{"compound": "free-standing (011) slab of monoclinic (P21/c) Hf0.5Zr0.5O2 with 8 cation layers", "system": "alternating planes of hafnium and zirconium, uptake of 3 NH3 per 38 Å² cell on each face", "method": "r2SCAN+rVV10", "remark": "not checked against measurements; sensitive to the arrangement of H", "spacing between cation layers 7 and 8 (counted from the face with the higher vacuum level) [Å]": 1.498}